Calculated properties

- gaseous C2F3, name: trifluorovinyl radical: binary-encounter-Bethe (BEB) theory on G0W0 levels//ωB97X-D3(BJ) (remark: this method missed its lab check) maximum total ionisation cross section by electron impact 6.77 Å²
- gaseous Sn(nBu)Cl2, name: butyldichlorotin: binary-encounter-Bethe (BEB) theory on Hartree-Fock orbitals with an ωB97M-V threshold (remark: this method missed its lab check) maximum total ionisation cross section by electron impact 20.3 Å²
- gaseous WF5(OEt), name: ethoxopentafluorotungsten: binary-encounter-Bethe (BEB) theory on G0W0 levels//ωB97X-D3(BJ) (remark: not checked against measurements) maximum total ionisation cross section by electron impact 16.6 Å², E(σ_max) for electron-impact ionization 103 eV
- gaseous MgEt2, name: diethylmagnesium: binary-encounter-Bethe (BEB) theory on Hartree-Fock orbitals with an ωB97M-V threshold (remark: this method missed its lab check) maximum total ionisation cross section by electron impact 15.0 Å²
- gaseous InMe3(NHMe2), name: (dimethylamine)trimethylindium: binary-encounter-Bethe (BEB) theory on G0W0 levels//ωB97X-D3(BJ) (remark: this method missed its lab check) maximum total ionisation cross section by electron impact 23.9 Å²
- gaseous Sn(CH2Ph)Cl3, name: (benzyl)trichlorotin: binary-encounter-Bethe (BEB) theory on Hartree-Fock orbitals with an ωB97M-V threshold (remark: this method missed its lab check) maximum total ionisation cross section by electron impact 26.5 Å²
- gaseous TaCl5, name: tantalum pentachloride: binary-encounter-Bethe (BEB) theory on G0W0 levels//ωB97X-D3(BJ) (remark: not checked against measurements) maximum total ionisation cross section by electron impact 21.0 Å², E(σ_max) for electron-impact ionization 69 eV
- gaseous SbH2(NEtMe), name: (ethylmethylamido)dihydridoantimony: binary-encounter-Bethe (BEB) theory on G0W0 levels//ωB97X-D3(BJ) (remark: this method missed its lab check) maximum total ionisation cross section by electron impact 17.1 Å²
- gaseous PF3, name: phosphorus trifluoride: binary-encounter-Bethe (BEB) theory on Hartree-Fock orbitals with an ωB97M-V threshold (remark: this method missed its lab check) maximum total ionisation cross section by electron impact 5.19 Å²
- gaseous Se(NH2), name: amidoselenium: binary-encounter-Bethe (BEB) theory on Hartree-Fock orbitals with an ωB97M-V threshold (remark: this method missed its lab check; its ionization threshold is unsure) maximum total ionisation cross section by electron impact 7.00 Å²
- gaseous InEt2, name: diethylindium: binary-encounter-Bethe (BEB) theory on Hartree-Fock orbitals with an ωB97M-V threshold (remark: this method missed its lab check) maximum total ionisation cross section by electron impact 16.0 Å²
- gaseous Sn(tBu)(NMe2), name: (tert-butyl)(dimethylamido)tin: binary-encounter-Bethe (BEB) theory on G0W0 levels//ωB97X-D3(BJ) (remark: this method missed its lab check) maximum total ionisation cross section by electron impact 25.6 Å²
- gaseous FeCp2, name: bis(cyclopentadienyl)iron: binary-encounter-Bethe (BEB) theory on G0W0 levels//ωB97X-D3(BJ) (remark: not checked against measurements) maximum total ionisation cross section by electron impact 29.2 Å², E(σ_max) for electron-impact ionization 76 eV
- gaseous CoCp(SMe2), name: (cyclopentadienyl)(dimethyl sulfide)cobalt: binary-encounter-Bethe (BEB) theory on G0W0 levels//ωB97X-D3(BJ) (remark: not checked against measurements) maximum total ionisation cross section by electron impact 27.9 Å², E(σ_max) for electron-impact ionization 76 eV
- gaseous NiCl2(NHMe2), name: dichloro(dimethylamine)nickel: binary-encounter-Bethe (BEB) theory on G0W0 levels//ωB97X-D3(BJ) (remark: not checked against measurements) maximum total ionisation cross section by electron impact 18.0 Å², E(σ_max) for electron-impact ionization 81 eV
- gaseous Ga(OEt), name: ethoxogallium: binary-encounter-Bethe (BEB) theory on Hartree-Fock orbitals with an ωB97M-V threshold (remark: this method missed its lab check) maximum total ionisation cross section by electron impact 9.95 Å²